First-principles data

an extra O atom in amorphous Ni50Ta50, in one cell, at the highest saddle of the easiest endless path, with nearby atoms Ni 1.94, Ta 1.98, Ta 2.00 Å away by DFT-r2SCAN (remark: a learned potential made the glass) → magnitude of the imaginary mode of O in a rigid host, lowest of three modes 264 cm-1, second-highest of the three vibrational frequencies of O in the frozen host 305 cm-1, frequency of the highest of three localized O vibrations with the host held fixed 686 cm-1